Calculated properties

## ferroelectric orthorhombic O₂Zr, substitutional boron impurity at the oxygen site (B_O), at the 4a Wyckoff position with 4 Zr + 3 O neighbours, average distance 2.35 Å
HSE06 results
remark: this charge state isn't settled
nearest-neighbor B-O distance (charge state +3): 1.46 angstrom
off-center distance of the B dopant, charge state +3: 1.51 angstrom
nearest-neighbor B-O distance (charge state +1): 1.50 angstrom
off-center distance of the B dopant, charge state +1: 1.10 angstrom
nearest-neighbor B-Zr distance (charge state -3): 2.12 angstrom
off-center distance of the B dopant, charge state -3: 0.11 angstrom

## sinoite (N₂OSi₂), substitutional boron impurity at the oxygen site (B_O)
r²SCAN results
nearest-neighbor B-O distance (charge state +3): 1.44 angstrom
off-center distance of the B dopant, charge state +3: 2.20 angstrom
nearest-neighbor B-O distance (charge state +1): 1.46 angstrom
off-center distance of the B dopant, charge state +1: 1.07 angstrom
nearest-neighbor B-Si distance (charge state 0): 1.90 angstrom
off-center distance of the B dopant, charge state 0: 0.50 angstrom